RbPrTe₄ [P4/nbm] by r²SCANh (remark: 4f moments left out) => magnetic moment per atom 0.00 μB/atom